compound  case  theory  remark  result
indium gallium oxide (amorphous, 2 In per 1 Ga)  In atom (with a share of the trapped electrons; neighbours O at 2.10, 2.24 and 2.28 Å; nearest metal Ga at 2.63 Å; 2.55 Å from the defect) at interstitial H (charge -1; as a hydroxyl; nearest metals In at 2.6 Å, In at 2.6 Å, In at 2.6 Å, Ga at 2.8 Å and In at 2.9 Å)  HSE06 on r²SCAN geometries  such values missed their lab check, which had only other elements; a learned potential made the glass; it may ionize in a larger cell; metals trap two of the electrons, and in HSE06 such forms are almost never as stable as charge +1  ¹¹⁵In NQCC (C_Q) -500 MHz; EFG tensor asymmetry 0.36
amorphous In-Ga-Zn-O (In:Ga:Zn = 5:1:3)  In atom (bonded to 5 O; 3.52 Å from the defect) at interstitial H (charge -1; as a hydroxyl; nearest metals Zn at 2.4 Å, Zn at 2.5 Å, In at 2.7 Å, In at 3.0 Å and Zn at 3.1 Å)  LAK on r²SCAN geometries  such values missed their lab check, which had only other elements; a learned potential made the glass; it may ionize in a larger cell; metals trap two of the electrons, and in HSE06 such forms are almost never as stable as charge +1; the sign means little, as η is near 1  ¹¹⁵In NQCC (C_Q) 138 MHz
indium zinc oxide (amorphous, 1 In per 2 Zn)  In atom (with a share of the trapped electrons; neighbours O at 2.15, 2.16, 2.21, 2.34 and 2.35 Å; nearest metal In at 2.86 Å; 2.86 Å from the defect) at interstitial H (charge -1; as a hydroxyl; nearest metals Zn at 2.2 Å, Zn at 2.2 Å, Zn at 2.6 Å, In at 2.7 Å and In at 2.9 Å)  r2SCAN  such values missed their lab check, which had only other elements; a learned potential made the glass; it may ionize in a larger cell; metals trap two of the electrons, and in HSE06 such forms are almost never as stable as charge +1  ¹¹⁵In NQCC (C_Q) 109 MHz; EFG tensor asymmetry 0.55
amorphous In-Ga-Zn-O (In:Ga:Zn = 10:1:1)  In atom (bonded to 6 O; 3.33 Å from the defect) at an O vacancy with one H 2.5 Å away (charge -1; as H on metal; the missing O was bonded to 3 In and 1 Ga; the metals nearest to the vacant site are Ga at 1.6 Å, In at 2.1 Å, In at 2.2 Å, In at 2.4 Å and In at 3.6 Å)  LAK on r²SCAN geometries  such values missed their lab check, which had only other elements; a learned potential made the glass; the structure isn't a minimum in HSE06; metals trap two of the electrons, and in HSE06 such forms are almost never as stable as charge +1  ¹¹⁵In NQCC (C_Q) -378 MHz
indium gallium oxide (amorphous, 1 In per 1 Ga)  In atom (bonded to 6 O at 2.10 to 2.24 Å), non-defective cell, melt-quench realization 6  HSE06 on r²SCAN geometries  such values missed their lab check, which had only other elements; a learned potential made the glass  ¹¹⁵In NQCC (C_Q) 98 MHz
amorphous In-Zn oxide (In:Zn = 1:3)  In atom (bonded to 5 O; to 6 O without the defect; 2.69 Å from the defect) at an O vacancy holding two H (charge 0; as two H on metals; the missing O was bonded to 3 In and 1 Zn; nearest metals In at 1.7 Å, Zn at 2.3 Å, In at 2.4 Å, In at 2.7 Å and In at 3.6 Å)  r2SCAN  such values missed their lab check, which had only other elements; a learned potential made the glass  ¹¹⁵In NQCC (C_Q) -236 MHz; EFG tensor asymmetry 0.64
amorphous In-Ga-Zn-O (In:Ga:Zn = 3:2:1)  In atom (bonded to 5 O; to 6 O without the defect; 2.26 Å from the defect) at an O vacancy (charge +2; the missing O was bonded to 2 In, 1 Ga and 1 Zn; nearest metals In at 2.3 Å, In at 2.3 Å, Ga at 2.3 Å, Zn at 2.4 Å and Ga at 3.6 Å)  r2SCAN  such values missed their lab check, which had only other elements; a learned potential made the glass; includes a lasting rearrangement of the glass  ¹¹⁵In NQCC (C_Q) -290 MHz; EFG tensor asymmetry 0.33
indium zinc oxide (amorphous, 5 In per 1 Zn)  In atom (bonded to 5 O; 3.41 Å from the defect) at an O vacancy (charge +2; the missing O was bonded to 3 In; nearest metals In at 2.2 Å, In at 2.4 Å, In at 2.7 Å, Zn at 2.9 Å and In at 3.4 Å)  LAK on r²SCAN geometries  such values missed their lab check, which had only other elements; a learned potential made the glass  ¹¹⁵In NQCC (C_Q) 90 MHz
amorphous In-Ga-Zn-O (In:Ga:Zn = 3:1:1)  In atom (bonded to 6 O at 2.07 to 2.25 Å), non-defective cell, melt-quench realization 5  r2SCAN  such values missed their lab check, which had only other elements; a learned potential made the glass  ¹¹⁵In NQCC (C_Q) -195 MHz; EFG tensor asymmetry 0.69
amorphous In-Ga-Zn-O (In:Ga:Zn = 2:1:2)  In atom (bonded to 6 O; 2.95 Å from the defect) at interstitial H (charge -1; as a hydroxyl; nearest metals Zn at 2.4 Å, Zn at 2.5 Å, In at 2.7 Å, In at 2.9 Å and In at 3.0 Å)  r2SCAN  such values missed their lab check, which had only other elements; a learned potential made the glass; it may ionize in a larger cell; metals trap two of the electrons, and in HSE06 such forms are almost never as stable as charge +1; includes a lasting rearrangement of the glass  ¹¹⁵In NQCC (C_Q) 225 MHz; EFG tensor asymmetry 0.75
amorphous In-Ga oxide (In:Ga = 1:5)  In atom (bonded to 6 O at 2.04 to 2.44 Å), defect-free, quenched sample 7  HSE06 on r²SCAN geometries  such values missed their lab check, which had only other elements; a learned potential made the glass  ¹¹⁵In NQCC (C_Q) -297 MHz
indium zinc oxide (amorphous, 2 In per 1 Zn)  In atom (bonded to 5 O at 2.08 to 2.19 Å), non-defective cell, melt-quench realization 3  HSE06 on r²SCAN geometries  such values missed their lab check, which had only other elements; a learned potential made the glass  ¹¹⁵In NQCC (C_Q) 134 MHz
amorphous In-Ga-Zn-O (In:Ga:Zn = 5:1:6)  In atom (neighbours O at 2.11, 2.16, 2.17 and 2.21 Å; H at 1.77 Å; nearest metal Zn at 2.98 Å; 1.77 Å from the defect) at an O vacancy holding two H (charge 0; as two H on metals; the missing O was bonded to 1 In and 2 Zn; nearest metals Zn at 1.9 Å, In at 2.1 Å, Zn at 2.1 Å, Zn at 2.8 Å and Zn at 3.0 Å)  r2SCAN  such values missed their lab check, which had only other elements; a learned potential made the glass; includes a lasting rearrangement of the glass  ¹¹⁵In NQCC (C_Q) 339 MHz; EFG tensor asymmetry 0.56
indium zinc oxide (amorphous, 1 In per 5 Zn)  In atom (bonded to 6 O at 2.14 to 2.30 Å), non-defective cell, melt-quench realization 4  HSE06 on r²SCAN geometries  such values missed their lab check, which had only other elements; a learned potential made the glass  ¹¹⁵In NQCC (C_Q) -94 MHz
indium gallium oxide (amorphous, 1 In per 2 Ga)  In atom (bonded to 5 O; 3.28 Å from the defect) at an O vacancy holding two H (charge +2; as one H on metal and a hydroxyl; the missing O was bonded to 2 Ga; nearest metals Ga at 1.8 Å, Ga at 2.0 Å, Ga at 2.7 Å, In at 3.3 Å and In at 3.5 Å)  r2SCAN  such values missed their lab check, which had only other elements; a learned potential made the glass  ¹¹⁵In NQCC (C_Q) 263 MHz; EFG tensor asymmetry 0.72
amorphous In2O3  In atom (bonded to 5 O at 2.00 to 2.18 Å), defect-free, quenched sample 7  r2SCAN  such values missed their lab check, which had only other elements; a learned potential made the glass  ¹¹⁵In NQCC (C_Q) 331 MHz; EFG tensor asymmetry 0.48
amorphous In-Ga-Zn-O (In:Ga:Zn = 2:1:3)  In atom (bonded to 6 O; 3.58 Å from the defect) at interstitial H (charge -1; as H on metal; nearest metals In at 1.9 Å, In at 2.0 Å, In at 3.0 Å, Zn at 3.5 Å and Zn at 3.6 Å)  LAK on r²SCAN geometries  such values missed their lab check, which had only other elements; a learned potential made the glass; usually not the lowest form at this charge; includes a lasting rearrangement of the glass  ¹¹⁵In NQCC (C_Q) 151 MHz
amorphous In-Ga-Zn oxide (In:Ga:Zn = 4:1:1)  In atom (bonded to 6 O; 3.84 Å from the defect) at an O vacancy (charge +2; the missing O was bonded to 2 In and 1 Ga; nearest metals In at 2.3 Å, Ga at 2.6 Å, In at 2.8 Å, Zn at 3.0 Å and In at 3.8 Å)  r2SCAN  such values missed their lab check, which had only other elements; a learned potential made the glass; the sign means little, as η is near 1  ¹¹⁵In NQCC (C_Q) -135 MHz; EFG tensor asymmetry 0.91
indium gallium oxide (amorphous, 3 In per 1 Ga)  In atom (bonded to 6 O; 3.07 Å from the defect) at an O vacancy holding two H (charge +2; as one H on metal and a hydroxyl; the missing O was bonded to 3 In and 1 Ga; nearest metals In at 2.1 Å, Ga at 2.2 Å, In at 2.2 Å, In at 2.5 Å and In at 3.4 Å)  r2SCAN  such values missed their lab check, which had only other elements; a learned potential made the glass  ¹¹⁵In NQCC (C_Q) -191 MHz; EFG tensor asymmetry 0.86
amorphous In-Ga-Zn-O (In:Ga:Zn = 2:3:1)  In atom (with a share of the trapped electrons; neighbours O at 2.09, 2.24, 2.32, 2.36 and 2.43 Å; nearest metal Ga at 2.66 Å; 1.85 Å from the defect) at an O vacancy (charge 0; the missing O was bonded to 2 In and 2 Ga; nearest metals Ga at 1.6 Å, In at 1.8 Å, In at 2.5 Å, Ga at 2.8 Å and Zn at 2.9 Å)  r2SCAN  such values missed their lab check, which had only other elements; a learned potential made the glass  ¹¹⁵In NQCC (C_Q) -314 MHz; EFG tensor asymmetry 0.51
amorphous In-Ga-Zn-O (In:Ga:Zn = 1:3:2)  In atom (bonded to 6 O; 3.93 Å from the defect) at interstitial H (charge -1; as a hydroxyl; nearest metals Ga at 2.5 Å, Zn at 2.5 Å, Zn at 2.6 Å, Ga at 2.7 Å and In at 2.9 Å)  LAK on r²SCAN geometries  such values missed their lab check, which had only other elements; a learned potential made the glass; metals trap two of the electrons, and in HSE06 such forms are almost never as stable as charge +1; includes a lasting rearrangement of the glass  ¹¹⁵In NQCC (C_Q) -75 MHz